DFT results

r2SCAN+rVV10 run on monoclinic CuSb₂Xe₂F₁₆ in P2₁/c, monoclinic finished: mean atomic volume = 17 A^3/atom
r2SCAN+U run on triclinic NiV₉O₁₅ in P1̄, triclinic finished: mean atomic volume = 10 A^3/atom
r2SCAN run on Mg2Pt4CuSi3 in P-4m2 finished: mean atomic volume = 16 A^3/atom
r2SCAN run on monoclinic Ti₄Nb₂Zn₃C₃ in C2/c, monoclinic finished: mean atomic volume = 14 A^3/atom
r2SCAN+rVV10 run on Ag6SbBr12 in R-3 finished: mean atomic volume = 28 A^3/atom
r2SCAN run on trigonal NpRh₃Zn₂ in P3̄m1, trigonal finished: mean atomic volume = 15 A^3/atom
r2SCAN+U+rVV10 run on triclinic C₆H₂₀CuNiO₁₆ in P1̄, triclinic finished: mean atomic volume = 8 A^3/atom
r2SCAN+U run on trigonal Ba₂V₂F₁₁ in P3₂, trigonal finished: mean atomic volume = 18 A^3/atom